Simulation summary

At the DFT (PBE) level, TiIr2NbO8 (space group #65) (under an applied pressure of 4 GPa) shows a density of states within about 0.4 eV of the Fermi level of 0.339 states/eV per atom. According to DFT-LDA, Nb2WMoSe8 (space group Imm2) (+3% biaxial strain in the (010) plane) (remark: doubtful) has a density of states within about 0.4 eV of the Fermi level of 0.403 states/eV per atom. At the DFT (PBEsol) level, VFeSb (space group #216) shows a shear modulus (Hill average) of 66.76 GPa, a Young's modulus (Hill average) of 178.1 GPa, an elastic constant C11 of 309.6 GPa, an elastic constant C12 of 113.2 GPa and an elastic constant C44 of 51.34 GPa. According to PBE+D3(BJ), SnSTe (space group #11) has a theoretical band gap of 0.0 eV. At the PBEsol+U level, CdCo2O3 (space group #12) ((001) in-plane biaxial strain of +2%) shows a net magnetic moment of 0.0 μB/atom. According to DFT-LDA, hexagonal FeTe (space group #194) (+1% uniaxial strain parallel to [0001]) has a density of states within about 0.2 eV of the Fermi level of 1.015 states/eV per atom, a mean Fermi velocity of 2.720 10⁵ m/s, a spin polarisation near the Fermi level of -39.91 % and a largest spin moment on one atom of 2.050 μB. Experimentally, unstrained FeTe (P4/nmm) has an ordered moment of 2 μB (for Fe, approximate, slightly off-stoichiometric). At the DFT-LDA level, Ta2NbN3 (space group #174) shows a formation energy of -1.6 eV/atom. At the rVV10 level, Li2ZrMoO4 (space group P-6m2) (-1.5% biaxial strain in the (0001) plane) shows a density of states within about 0.2 eV of the Fermi level of 0.600 states/eV per atom.